Compound & Symmetry & System & Method & Remark & Result & measured \\
\hline
F$_{8}$Li$_{5}$Y & I$\bar{4}$m2 & - & SevenNet-l3i5 (machine-learned potential) & - & stiffness matrix element C44 32.43 GPa; polycrystalline Poisson's ratio ν (Hill average) 0.305; polycrystalline longitudinal sound velocity 5.870 km/s; transverse acoustic velocity v$_{T}$ in polycrystalline form 3.107 km/s; elastic Debye temperature θ$_{D}$ 472.7 K & - \\
Ag$_{2}$Al$_{2}$GaNiTi$_{3}$ & Amm2 & - & HSE06 & - & E$_{form}$ -0.28 eV/atom & - \\
GaTiZn$_{2}$ & P4/mmm & lattice parameters set to VZn$_{2}$Ga values & r2SCAN & - & lowest zone-center optical phonon frequency (negative if imaginary) 165.5 cm⁻¹; e-ph resistivity at 300 K (I ∥ ab) 7.853 μΩ·cm; phonon-limited electrical resistivity ρ$_{c}$ at 300 K 10.40 μΩ·cm; electron-phonon coupling constant λ 0.163; electron mean free path (EMFP) at 300 K 17.74 nm & - \\
GeBi2SeTe3 & R3m & +3.6% biaxial strain in the (11-20) plane & GFN1-xTB (tight binding) & without LO-TO splitting & maximum zone-center phonon frequency (no LO-TO splitting) 230 cm⁻¹ & - \\
cinnabar (mercury(II) sulfide) & P3$_{2}$21 & +1.5% axial strain in the [0001] direction & rev-vdW-DF2 & - & computed direct band gap 1.262 eV & unstrained HgS (P3121): band gap 2.0 eV (red form) \\
AuCNb$_{2}$ & R$\bar{3}$m & - & PBEsol & - & E$_{form}$ -0.48 eV/atom & - \\
BaCaCu2Zn2 & P-3m1 & - & r2SCAN & - & electronic DOS in a window of about ±0.2 eV centered on the Fermi energy 0.592 states/eV per atom & - \\
BS$_{3}$Y & C2/m & +2.25% biaxial strain parallel to (001) & vdW-DF2 & - & volume per atom 20.2 A^3/atom & - \\
Ag$_{2}$F$_{2}$SeSr$_{2}$Te & P4mm & - & r2SCAN & - & computed direct band gap 1.516 eV & - \\
Ag3In2GaTe6 & C2 & - & r2SCAN+D3(BJ)-ATM & doubtful: the gap is so narrow that the bands may be inverted & electron effective mass m* 0.04 mₑ & - \\
Ag$_{2}$KO$_{3}$PS & Cm & - & SevenNet-l3i5 (machine-learned potential) & - & shear modulus (VRH average) 12.49 GPa; E$_{VRH}$ 33.56 GPa; polycrystalline Poisson's ratio ν (Hill average) 0.343; polycrystalline longitudinal sound velocity 3.433 km/s; transverse acoustic velocity v$_{T}$ in polycrystalline form 1.677 km/s; elastic Debye temperature θ$_{D}$ 217.7 K & - \\
Sc3NiGa3Ge2 & P-62m & - & PBEsol+DMFT & - & largest screened d-shell local moment in the paramagnetic phase 0.080 μ_B; largest instantaneous d-shell magnetic moment 1.001 μ_B; m*/m$_{band}$ 1.062 & - \\
Al$_{3}$InP$_{2}$Sb$_{2}$ & Cm & -2% biaxial strain parallel to (001) & GW (G0W0 from r2SCAN) & - & computed direct band gap 1.801 eV & - \\
Pt3S2Se2Te2 & P3m1 & - & rVV10 & - & lowest zone-center optical phonon frequency (negative if imaginary) 28.01 cm⁻¹ & - \\
Li$_{2}$NaP$_{2}$Y & P$\bar{3}$m1 & - & LDA & doubtful: the gap is so narrow that the bands may be inverted & electron effective mass m* 0.39 mₑ & - \\
AlBiGaP & Cc & - & r2SCAN & - & E$_{form}$ -0.26 eV/atom & - \\